Task: estimate the DFT (r2SCAN) result for Al2NP (P3m1) (-0.75% biaxial strain in the (10-10) plane).
Answer: E(ε) − E(0) 1.392 meV atom⁻¹ and direction-averaged in-plane stress σip (positive for tension) -1.987 GPa

Task: estimate the SevenNet-0 (machine-learned potential) result for ordered PtGe0.125Si0.875 (Pm) (+3% biaxial strain parallel to (100)).
Answer: E(ε) − E(0) 10.10 meV atom⁻¹ and direction-averaged in-plane stress σip (positive for tension) 3.419 GPa

Task: estimate the SevenNet-0 (machine-learned potential) result for VNbO4 (Cmmm) (-3.6% uniaxial strain along [100]).
Answer: E(ε) − E(0) 16.93 meV atom⁻¹ and uniaxial stress (tension positive) -13.05 GPa

Task: estimate the r2SCAN+SOC result for HgIn (R-3m) (+2.4% biaxial strain in the (0001) plane, other dimensions held) (remark: doubtful).
Answer: E(ε) − E(0) 6.074 meV atom⁻¹